First-principles data

crystal  symmetry  case  functional  remark  result
rhombohedral Sc6ReO12  R-3  point defect V_Sc[0], cell size N_atoms = 38  rMS-RPBEl  -  total magnetization of the cell 1 Bohr magnetons; largest single-site spin moment (m_max) 0.583 Bohr magnetons
Hf2TaNbGe2  Immm  (001) surface, 14.7 Å film  r2SCAN meta-GGA  -  calculated VBM–CBM gap 0.00 eV
tetragonal CaLa2SbN  P4/mmm  point defect V_N[0], 40-atom cell, chemical potentials of the pure elements  PET-MAD-S 1.6 (machine-learned potential)  -  defect formation energy 4.03 eV
monoclinic Ca4PdIn  C2/c  (0 0 1)-oriented surface, film thickness 11.2 Å  SOGGA  doubtful: it includes the strain energy of another functional's geometry  surface energy σ 0.75 J/m^2
cubic Ti2Co6B  Fm-3m  point defect Pd_Co, 1 out of 24  MACE-MPA-0 (machine-learned potential)  -  substitution energy E_sub 0.09 eV
CoSe2  Fd-3m  (001) surface, 7.2 Å film  r2SCAN meta-GGA  -  N(E) within ~0.2 eV of E_F 0.768 states/eV per atom
Fe7Ni  R-3m  neutral Fe vacancy (site 3 of 4), 32-atom cell, Fe-rich  DFT (PBEsol)  -  defect formation energy 1.82 eV
monoclinic Pb5CdSe6  C2/m  (0 1 0)-oriented surface, film thickness 12.8 Å  optPBE-vdW  doubtful: it includes the strain energy of another functional's geometry  surface energy σ 0.43 J/m^2
cubic Ni4CuSe8  F-43m  -  HSE06 hybrid DFT  -  calculated VBM–CBM gap 0.00 eV
tetragonal ordered In0.8Ga0.2As  I-4  (1 0 0)-oriented surface, film thickness 19.0 Å  PBEsol+D3  -  E_vac − E_VBM 4.59 eV
Ca2MgIn6  -  (10-10) film, about 11 Å thick (on the ordered crystal's own axes), with Tl for the outermost In  DFT-LDA  -  vacuum work function 3.71 eV
cubic Pd2AgSb  Fm-3m  (1 1 0)-oriented surface, film thickness 4.6 Å  mBEEF  doubtful: it includes the strain energy of another functional's geometry  surface energy σ 0.64 J/m^2
tetragonal Nb2Ni9Cu  P4/mmm  point defect Co_Cu, 1 out of 4  r²SCAN+rVV10  -  N(E) within ~0.4 eV of E_F 0.578 states/eV per atom; degree of spin polarisation around E_F -21.75 %; total magnetization of the cell 3.748 Bohr magnetons; largest single-site spin moment (m_max) 2.180 Bohr magnetons
rhombohedral CoPd3Ni3  R3m  -  DFT (PBEsol)  -  lattice parameter a 2.618 Å; unit cell dimension c 43.89 Å; calculated density 10.60 g/cm^3; mean nearest-neighbor separation 2.523 Å; separation of the closest pair of atoms 2.425 Å
hexagonal CaAu2In  P63/mmc  -  r2SCAN meta-GGA  -  lattice parameter a 4.733 Å; unit cell dimension c 9.149 Å; calculated density 10.27 g/cm^3; mean nearest-neighbor separation 2.916 Å; separation of the closest pair of atoms 2.856 Å
cubic TiFeIrGa  F-43m  (1 1 0)-oriented surface, film thickness 4.2 Å  HSE06 hybrid DFT  doubtful  largest single-site spin moment (m_max) 2.890 Bohr magnetons